First-principles data

1. CaMnBi2 (#119), +4.5% uniaxial strain along [100]: PET-OMat-S (machine-learned potential) ΔE vs. the undeformed cell 9.037 meV/atom, σ_uniaxial (tensile > 0) 2.388 GPa
2. Nb4P2O (#187): r2SCAN meta-GGA density of states within about 0.2 eV of the Fermi energy 0.438 states/eV per atom